| formula | space group | system | theory | result |
|---|---|---|---|---|
| B2 IrAl | Pm-3m | - | GGA-PBEsol | resistivity at 300 K of a square wire 8 nm wide 38.0 μΩ cm |
| Pr4O5Se | Cm, No. 8 | - | r²SCAN | largest coupling of a longitudinal thickness vibration 65.9 %; largest longitudinal piezoelectric stress coefficient 4.31 C/m²; largest transverse coefficient e31,f of a clamped film 3.59 C/m²; largest harvesting figure e31,f²/ε 25.7 GPa; hydrostatic piezoelectric coefficient 112.1 pC/N; largest coupling of a shear thickness vibration 24.8 % |
| AlGaLi | Cmcm, No. 63 | wavelength: 286, thickness: 10 | GGA-PBE | chroma C* 5; share of sunlight that a flat surface absorbs 26 %; share of daylight that a film 10 nm thick passes 7 %; width of the hyperbolic range of photon energy 0.00 eV |
| tantalum dihydride (TaH2) | P63mc, No. 186 | - | GGA-PBEsol | lowest optical vibration at Γ 117 cm⁻¹; highest vibration at Γ, without the longitudinal shift 1532 cm⁻¹; frequency of H in step with its own copies 1252 cm⁻¹ |
| Ba2Hg2Zn | Immm | - | r²SCAN+rVV10, for the best-conducting or the mean polarisation | energy of the lowest plasmon for the best-conducting or the mean polarisation 6.85 eV |
| Cd2Sr2P2Te | R-3m, No. 166 | - | r²SCAN+rVV10 | theoretical Kane energy of the transition across the least direct gap 0.00 eV; theoretical height of the onset of absorption above the band gap 0.29 eV |
| Ra3Al2Si2 | Immm | - | r²SCAN | volume 33.8 Å³/atom |
| Rh4AcNa | F-43m, No. 216 | - | linear response in PBEsol | electron-phonon coupling λ 3.12 |
| silicon monoselenide (SiSe) | Cmcm, No. 63 | - | r²SCAN+rVV10 | volume 24.6 Å³/atom |
| TiCuCs3S4 | P2/c, No. 13 | - | r²SCAN | volume 34.7 Å³/atom |
| H3OGeCl3 | R3, No. 146 | - | HSE | theoretical band gap 4.03 eV |
| CdAu2Y | Fm-3m, No. 225 | - | GGA-PBEsol | logarithmic mean energy of the phonons that couple 4.4 meV; London penetration depth without defects 41 nm; coherence length without defects 315 nm; spread of the superconducting gap over the Fermi surface 28 %; product of λ and the phonons' mean square energy 50 meV² |
| BaRa5 | Cmmm, No. 65 | - | r²SCAN | net magnetic moment 0.00 μB/atom |
| Cu2Rb2GeS4 | C222, No. 21 | - | HSE | theoretical band gap 1.96 eV |
| disodium ditelluride (Na2Te2) | Pbam, No. 55 | - | r²SCAN+rVV10 | theoretical band gap 0.36 eV |
| CdK2SiS4 | I-4, No. 82 | - | r²SCAN | net magnetic moment 0.00 μB/atom |
| K2PtCl6-type potassium hexahydridosilicate | - | - | r²SCAN | formation energy -0.25 eV/atom |
| Ti2CSb2 | I4/mmm, No. 139 | - | r²SCAN+rVV10 | highest plasma frequency of any direction 3.76 eV; mean plasma frequency within the layers 3.76 eV |
| Rh2Te3 | R-3, No. 148 | - | PBEsol, fully quasi-harmonic | mean linear thermal expansion at 300 K in the full quasi-harmonic approximation by PBEsol 6.7 10⁻⁶/K |
| beta-silver orthovanadate | - | - | r²SCAN | density 6.00 g/cm³; energy above competing phases 37 meV/atom; cohesive energy 4.31 eV/atom |
| Ac3La3B2N7 | Cm, No. 8 | - | r²SCAN+rVV10 | formation energy -1.50 eV/atom |
| Li2MgAu3 | P4/mmm | - | r²SCAN | net magnetic moment 0.00 μB/atom |
| ZrLu2O2I4 | P3m1, No. 156 | - | optB86b-vdW | volume 25.1 Å³/atom |
| MnZrAs | F-43m, No. 216 | - | r²SCAN | volume 18.2 Å³/atom |
| RhMgKF6 | Pna21, No. 33 | - | HSE | theoretical least direct gap 4.37 eV |
| ThCuTlSe3 | Cmcm, No. 63 | - | DD-r²SCANH with spin-orbit coupling | excess of the least direct gap over the band gap by DD-r2SCANH 0.13 eV |
| barium metaniobate (BaNb2O6) | R3m, No. 160 | - | r²SCAN | electronic permittivity by r2SCAN 4.78 |
| InRuY2 | P4/mmm, No. 123 | - | r²SCAN | net magnetic moment 0.00 μB/atom |
| KP8 | P2/c, No. 13 | - | HSE | theoretical band gap 2.20 eV |
| AgLi | Pnma, No. 62 | - | GGA-PBEsol | rise of pressure for each kelvin at fixed volume and 300 K by PBEsol 3.48 MPa/K |
| Li2RhIn | F-43m | - | PBEsol, harmonic | lowest optical phonon at Γ (negative if imaginary) by PBEsol 165 cm⁻¹; highest phonon at Γ without the LO shift by PBEsol 393 cm⁻¹; lowest phonon among the waves that double the cell (negative if imaginary) by PBEsol 55 cm⁻¹; most imaginary phonon (negative, or 0 if there is none) by PBEsol 0 cm⁻¹; top of the phonon spectrum by PBEsol 401 cm⁻¹; mean phonon frequency by PBEsol 229 cm⁻¹ |
| Ga2Li | P63/mmc, No. 194 | - | r²SCAN | volume 17.0 Å³/atom |